Q: What does DFT (r2SCAN) give for W substituting for Mo (WMo) (next to 4 Mo and 4 Nb) in Nb$_7$Mo$_5$ (Cmmm, orthorhombic) (site fraction 1/10)?
A: The cell length a is 6.484 Å, the lattice parameter b is 19.43 Å, the lattice parameter c is 3.222 Å, the average distance from the dopant site to its 8 nearest neighbors is 2.771 Å and the volume change per atom is 0.060 %.

Task: estimate the DFT (r2SCAN) result for a nanosheet of Pd$_5$SnSe$_2$.
Answer: cell length a 4.010 Å and thickness excluding van der Waals radii 6.934 Å

Task: estimate the hybrid DFT (HSE06) result for a nanosheet of TiSnS$_3$Se.
Answer: cell length a 3.581 Å, lattice parameter b 12.48 Å and thickness excluding van der Waals radii 3.109 Å

Task: estimate the DFT-PBEsol result for a slab cut parallel to the (100) plane of NbRh$_5$ (roughly 8 angstroms thick).
Answer: cell length a 3.837 Å, lattice parameter b 11.45 Å, average nearest-neighbor distance ⟨d$_{NN}$⟩ 2.610 Å and thickness excluding van der Waals radii 5.619 Å

Q: What does r2SCAN+D3(BJ) give for Mg substituting for Bi (MgBi) in demicheleite-(Cl) (BiSCl) (Mg doping level: 25%)?
A: The cell length a is 8.384 Å, the lattice parameter b is 3.940 Å, the lattice parameter c is 9.155 Å, the average distance from the dopant site to its 5 nearest neighbors is 2.566 Å and the volume change per atom is -2.748 %.

Q: What does DFT (r2SCAN) give for MgZn3STe3 (Amm2)?
A: The cell length a is 4.259 Å, the lattice parameter b is 8.533 Å and the lattice parameter c is 12.07 Å.

Task: estimate the DFT (r2SCAN) result for Sc3ZrPd12 (P4/mmm).
Answer: cell length a 3.980 Å and lattice parameter c 15.92 Å

Task: estimate the DFT (r2SCAN) result for B substituting for C (B$_\text{C}$) (site 1 of 2) in V$_8$Ga$_2$C$_3$N$_3$ (P$\bar{3}$m1, trigonal) (B doping level: 16.7%).
Answer: cell length a 2.926 Å, lattice parameter c 22.24 Å, average distance from the dopant site to its 6 nearest neighbors 2.118 Å and volume change per atom 0.450 %